{"formula": "Zn2Mg3O5", "sg": "I4/mmm", "xc": "HSE06 with spin-orbit coupling where it matters, over all directions", "electron effective mass [m0]": 0.35}
{"formula": "LiCu2Mg2Be2Al3S10", "sg": "P21", "xc": "r2SCAN, without spin-orbit coupling, over all directions", "electron effective mass [m0]": 0.41}
{"formula": "CaO", "sg": "P6_3/mmc", "xc": "r2SCAN, without spin-orbit coupling, over all directions", "electron effective mass [m0]": 0.74, "expt.": "CaO (phase not stated): electron mass 0.5 m_e (700 K, Hall mobility)"}
{"formula": "AlInO3", "sg": "Pna2_1", "xc": "HSE06 with spin-orbit coupling where it matters, over all directions", "electron effective mass [m0]": 0.32}